Simulation summary

formula & space group & case & theory & volume [Å3/atom] \\
\hline
MgZnO2 & R3m & - & PET-OMAD-S (machine-learned potential) & 11.9 \\
GeSi3 & R3m & - & DFT-PBEsol & 20.8 \\
monoclinic As$_2$Ga$_4$PSb & Pm & - & PBE+D3 & 24.1 \\
orthorhombic CsF$_6$TlV & Imma & - & PBE+U & 20.6 \\
rhombohedral Al$_2$GaInO$_6$ & R3 & +3% uniaxial deformation along [1$\bar{1}$00] & DFT-PBE & 10.2 \\
monoclinic MoO$_{12}$W$_3$ & Cm & -2.4% uniaxial deformation along [100] & PET-OMat-S (machine-learned potential) & 14.3 \\
orthorhombic BaFeO$_4$Rh & Pmmn & - & PBE+U & 14.5 \\
rhombohedral Al$_3$GaO$_6$ & R32 & - & SevenNet-0+D3(BJ) (machine-learned potential) & 8.9 \\